First-principles data

| crystal | case | functional | remark | result |
|---|---|---|---|---|
| hydroxylated wurtzite ZnO(10-10) (OH_t 3.0 nm⁻², OH_br 3.0 nm⁻², H2O 3.0 nm⁻²) | Si atom (in Cl3Si; bonded to 3 Cl, and to O of the surface) of the adsorbed product of the step O-H* + SiCl4 → O-SiCl3* + HCl, adsorbate coverage of 0.75 per nm² | r2SCAN+rVV10 | the product may have lower forms | Si-Cl bond length (min) 2.03 angstrom; maximum Si–Cl bond length 2.07 angstrom; distance from adsorbate Si to the bonded surface O atom 1.58 angstrom; height z (z = 0 at the top heavy atom of the adsorbate-free surface) 1.5 angstrom |
| clean (-111)-oriented monoclinic HfO2 surface | Si atom (bonded to 3 Cl and Si, and to O of the surface) of intact adsorbed Si2Cl6, adsorbate coverage of 0.76 per nm² | r2SCAN+rVV10 | at best metastable, as a reacted form is lower | Si-Cl bond length (min) 2.04 angstrom; maximum Si–Cl bond length 2.37 angstrom; length of the Si–Si bond 2.38 angstrom; distance from adsorbate Si to the bonded surface O atom 1.64 angstrom; height z (z = 0 at the top heavy atom of the adsorbate-free surface) 1.6 angstrom |
| clean (-111)-oriented monoclinic ZrO2 surface | Si atom (in Cl3Si; bonded to 3 Cl, and to Zr of the surface) of the adsorbed product of the step SiCl3* → SiCl2* + Cl* (earlier: Si2Cl6 dissociates at its bond to SiCl3; SiCl3 = trichlorosilyl), adsorbate coverage of 0.75 per nm² | r2SCAN+rVV10 | the product may have lower forms | Si-Cl bond length (min) 2.06 angstrom; maximum Si–Cl bond length 2.26 angstrom; distance from adsorbate Si to the bonded surface Zr atom 2.88 angstrom; height z (z = 0 at the top heavy atom of the adsorbate-free surface) 1.6 angstrom |